At the PBEsol level, InAl2P2Bi (space group Cm) shows a formation energy of -0.21 eV per atom.
At the HSE06 level, Al2TaV (space group P4/mmm, tetragonal) shows a formation energy of -0.28 eV per atom.
According to HSE06, CsRbKIrBr6 (space group F-43m) has a formation energy of -1.37 eV per atom.
According to HSE06, Heusler HfPd2Al (space group Fm-3m) (remark: doubtful: it includes the strain energy of another functional's geometry) has a formation energy of -0.97 eV per atom.
According to r2SCAN, AlBiInSb (space group Pmm2, orthorhombic) has a formation energy of -0.13 eV per atom.
At the PBEsol level, scandium tantalate (ScTaO4) (space group C2/c, monoclinic) shows a formation energy of -3.22 eV per atom.
At the BEEF-vdW level, Ir7Ru (space group Fm-3m, cubic) shows a formation energy of -0.02 eV per atom.
According to LDA, ordered In0.4Al0.6P0.8Sb0.2 (space group R3m, rhombohedral) has a formation energy of -0.31 eV per atom.